First-principles data

[HSE06] Ag2Ga2TeSe3 (C2), (20-1) surface, ending in Ag over Se, from the bulk band edges: ionization energy = 5.66 eV